Pb7STe6 (#166)
functional: r²SCAN
remark: without LO-TO splitting
highest Γ-point phonon frequency: 185 cm-1

tetradymite (Bi2Te2S) (R-3m), -3% uniaxial strain along [11-20]
functional: LDA
remark: without LO-TO splitting
highest Γ-point phonon frequency: 202 cm-1

NbGeAs (#107)
functional: optB88-vdW
remark: without LO-TO splitting
highest Γ-point phonon frequency: 215 cm-1

cadmium mercury zinc telluride (Cd3HgZn2Te6) (#8), (100) plane strained biaxially by +3%, remaining dimensions unchanged
functional: HSE06
remark: without LO-TO splitting
highest Γ-point phonon frequency: 160 cm-1